CaZnO2 in No. 141 by rigid-ion Morse (force field) -> volume 11.6 Å³/atom
HfSSe in No. 164 by PBE+D3(BJ) -> volume 22.8 Å³/atom